Calculated properties

Task: estimate the HSE12s result for Ba3Mg3Pd3Zn2Cd (Cm, #8).
Answer: computed bandgap energy 0.00 eV

Task: estimate the B1WC result for beryllium peroxide (BeO2) (Pa-3, #205) (+1% equibiaxial strain in (001)).
Answer: computed bandgap energy 6.03 eV

Q: What does DD-PBE0 give for KNa2VO4 (I-42m) (at 2.5 GPa)?
A: The computed bandgap energy is 7.64 eV.

Q: What does AM05 give for TaTiSi (Cmcm, #63)?
A: The computed bandgap energy is 0.00 eV.

Q: What does TPSS give for MgSnPBi (I2_12_12_1, #24) (remark: doubtful: the gap is so narrow that the bands may be crossed or inverted)?
A: The computed bandgap energy is 0.02 eV.

Task: estimate the DFT (PBEsol) result for Cu2HgGeS2Se2 (Fmm2, #42) (constrained to the Cu2HgSnS2Se2 lattice).
Answer: computed bandgap energy 0.00 eV

Q: What does GLLB-SC give for ordered ZnS0.5Se0.5 (R3m, #160)?
A: The computed bandgap energy is 2.62 eV.

Q: What does PBE0 give for beryllium oxide (BeO) (Pm-3n, #223) (15 GPa)?
A: The computed bandgap energy is 8.10 eV.
When BeO (P63mc) at ambient pressure is measured, the band gap is 10.6 eV.

Q: What does HISS give for TaNi6Al (P4/mmm, #123)?
A: The computed bandgap energy is 0.00 eV.

Q: What does DFT-LDA give for Mg3Zn3GeS8 (C2/m, #12)?
A: The computed bandgap energy is 0.00 eV.

Q: What does DFT (PBEsol) give for CsScCdBr6 (P312) (on the lattice of CsScCdCl6)?
A: The computed bandgap energy is 3.00 eV.

Q: What does r2SCAN+rVV10 give for CuBi2F8 (C2/m, #12)?
A: The computed bandgap energy is 1.15 eV.

Q: What does HSE06 hybrid DFT give for Ta4Mo (R-3m, #166) (uniaxial strain ε = +1.5% along [11-20])?
A: The computed bandgap energy is 0.00 eV.

Task: estimate the PBE0 result for In2Al3As4Bi (R3m).
Answer: computed bandgap energy 0.99 eV

Q: What does DFT-LDA give for ordered Sc0.5In0.5N (I4_1/amd, #141)?
A: The computed bandgap energy is 1.43 eV.

Q: What does DFT-LDA give for ordered Mg0.6Zn0.2Cd0.2 (Cm, #8)?
A: The computed bandgap energy is 0.00 eV.